α-quartz SiO2(0001) with 9.7 geminal silanols per nm², band of the antisymmetric Hf-Cl stretch of Cl bonded to Hf (2 modes per cell) at the reacting site after the step O-H* + HfCl4 → O-HfCl3* + HCl, 1.4 nm² cell by rev-vdW-DF2 (remark: the product may have lower forms) -> average bond length for the stretching mode 2.351 Å